First-principles data

Within HSE06 on r²SCAN geometries, Si migration by the interstitial mechanism in TaB2 (P6/mmm) (remark: not checked against measurements; a lower path may be missing; a hybrid on so coarse a k-mesh is unreliable in a metal) is found to have an activation energy for migration within the (001) plane of 3.76 eV.

Within HSE06-D3(BJ)//r²SCAN+rVV10, the reaction O-AlMeCl* + OH → O-AlCl(OH)* + Me (ligand's substitution by a radical; following O-H* + AlMe2Cl → O-AlMeCl* + CH4; the grafted Al is bonded to one O and one OH of the surface) on low-cristobalite SiO$_2$(101) with 4.9 single silanol groups per square nanometre (lateral cell area of 1.63 nm²) (remark: not checked against measurements; a barrierless path may exist; the saddle may be that of another motion; the surface has already gained unpaired spins) is found to have a barrier height referenced to the adsorbed state of 0.23 eV.

the aqueous cleavage of the Si-H bond of Si-H on the dimer of a nine-atom cage cut from Si(100) and capped with H (a cluster model of silicon) by water (helped by NH3) (associative attack at 1 molar etchant, with 3 more water molecules included explicitly) was studied in r²SCAN-D4/SMD//B3LYP-D4 (remark: this method missed its lab check), where its ΔG‡ at 25 °C (maximum rise in G from the reactants or any prior minimum) equals 90.0 kJ mol⁻¹ and its lg(k/s⁻¹) per bond from Eyring theory at 25 °C and c(etchant) = 1 mol/L equals -3.0.

Within r2SCAN, a sulfur-on-zinc antisite (SZn) in zinc blende ZnS (F$\bar{4}$3m) (net magnetization 0 μB (q = 0), 1 μB (q = -1)) (remark: a lower electronic state was found; the carrier changes its orbital on the way; one vibration describes it poorly; other motions may carry the capture; such barriers missed their lab check, and real ones can be far lower) is found to have a Marcus hole-capture barrier, q = -1 of 0.05 eV.